First-principles data

1. zirconium disulphide (ZrS2) (space group Fd-3m): GGA-PBEsol longitudinal speed of sound in a polycrystal 4.593 km/s, transverse speed of sound in a polycrystal 2.741 km/s, elastic Debye temperature 319.3 K
2. Cs2KRhCl6 (space group Fm-3m): MACE-MPA-0 (machine-learned potential) longitudinal speed of sound in a polycrystal 2.870 km/s, transverse speed of sound in a polycrystal 1.614 km/s, elastic Debye temperature 168.8 K